compound & space group & system & functional & remark & result & expt. \\
\hline
rutile HfO2 & P42/mnm & +3% biaxial strain in the (001) plane & DFT-PBE & - & calculated band gap 3.83 eV & unstrained HfO2 (amorphous): band gap 5.7 eV (electron energy loss spectroscopy) \\
molybdenum rhenium sulfide (Mo3ReS8) & #44 & +2.4% [100] uniaxial strain & GFN1-xTB (tight binding) & doubtful: it relaxed to a cell whose proportions differ from the given one's by over 8% & density of states within about 0.4 eV of the Fermi level 0.224 states/eV per atom; energy relative to the unstrained cell 3.571 meV/atom; uniaxial stress, positive in tension 2.622 GPa & - \\